DFT results

crystal, space group, system, functional, remark, result
AlCaMg, P-62m, "(10-10) face, 20.3 Å thick layer", WC, -, work function φ 2.4 eV
AuGaZn2, -, "(110)-oriented film, around 7 angstroms thick, outermost gold swapped out for hafnium", DFT (LDA), -, electronic DOS in a window of about ±0.2 eV centered on the Fermi energy 0.527 states/eV per atom
CaMgGe, Pnma, "(001) surface, 16.6 Å film", DFT-PBEsol, -, surface energy 0.9 J m⁻²
Co7Cu, Fm-3m, -, PBEsol+DMFT, -, maximum long-time d-shell magnetic moment in the paramagnetic phase 0.810 Bohr magnetons; instantaneous d-shell moment (maximum over sites) 1.608 Bohr magnetons
CuLa3, Imm2, "(100) face, 7.2 Å thick layer", HISS, -, electronic DOS in a window of about ±0.2 eV centered on the Fermi energy 0.753 states/eV per atom
CoNiSi2Ti2, Pmc21, -, MACE-MPA-0 (machine-learned potential), -, compression modulus 174 GPa
LiO3Ru, Pnma, -, MACE-MPA-0 (machine-learned potential), -, wavenumber of the lowest-lying optical phonon at the Brillouin zone centre (negative if imaginary) 68.55 cm-1
Ag2CaLi2P2, R-3m, "(10-11) face, 10.9 Å thick layer", DFT-r2SCAN, -, electron affinity 3.1 eV
Cu5HfSc4, P4/mmm, "(101) face, 9.4 Å thick layer", DFT-PBEsol, -, electronic DOS in a window of about ±0.2 eV centered on the Fermi energy 1.072 states/eV per atom
Ta2Nb5Rh, I4/mmm, "neutral Rh-on-Nb antisite (next to 2 Nb, 2 Rh and 4 Ta), 32-atom cell", DFT-HSE06, -, electronic DOS in a window of about ±0.4 eV centered on the Fermi energy 0.633 states/eV per atom
galena (PbS), Fm-3m, "Y substituting for Pb, 1 in 16", DFT-PBEsol, -, unit-cell edge length a 5.890 Å; average bond length at the dopant site (6 nearest neighbors) 2.779 Å; volumetric strain based on volume per atom -0.707 %
dimanganese boride, Fddd, "(010) face, 7.1 Å thick layer", DFT (LDA), "doubtful: the cells may be in different spin or electronic states, so their differences needn't come from the stated change", work function φ 4.5 eV
Ca3EuGe2As4, Cm, -, DFT-PBEsol, -, theoretical density 4.994 g/cc; mean nearest-neighbour distance 2.687 Å; unit-cell edge length a 19.09 Å; b 3.972 Å; lattice parameter c 6.290 Å; conventional unit cell angle β 90.34 degrees
CGe5Si3Sn3, Cm, -, DFT-HSE06, -, electronic DOS in a window of about ±0.4 eV centered on the Fermi energy 0.018 states/eV per atom
Cu2Pt, I41/amd, "(001) face, 16.7 Å thick layer", HSE12s, -, work function φ 5.2 eV
H4NiRb2, I4/mmm, -, GAM, -, calculated bandgap 1.3 eV
In3P2Sb, Cmc21, "(110) face, 4.2 Å thick layer", DFT-PBEsol, -, ionisation energy 5.4 eV
Cr2W, P63/mmc, "(10-10) face, 8.2 Å thick layer", HISS, -, work function φ 4.7 eV
Ti3CoPd2, P4/mmm, -, DFT-r2SCAN, doubtful: it relaxed to a cell whose proportions differ from the given one's by over 8%, electronic DOS in a window of about ±0.2 eV centered on the Fermi energy 0.857 states/eV per atom; spin polarization around the Fermi energy 26.89 %; maximum spin magnetic moment on a single atom 1.458 Bohr magnetons
As3Cu4GeSr2, P-4m2, "neutral As self-interstitial, 30-site supercell", MS-B86bl, -, electronic DOS in a window of about ±0.4 eV centered on the Fermi energy 0.338 states/eV per atom
AgAl, P-3, -, DFT-HSE06, -, electronic DOS in a window of about ±0.4 eV centered on the Fermi energy 0.169 states/eV per atom
Pt7Ti, I4/mmm, "(100) face, 9.7 Å thick layer", SG4, doubtful: it includes the strain energy of another functional's geometry, surface energy 2.5 J m⁻²
HfS6VZr, P312, -, HISS, "doubtful: the cells may be in different spin or electronic states, so their differences needn't come from the stated change", calculated bandgap 0.0 eV
Mg2PdZn5, I4/mmm, "substitutional Mn on the Mg site, sublattice concentration 1/8", DFT-HSE06, doubtful, ΔE_sub 0.1 eV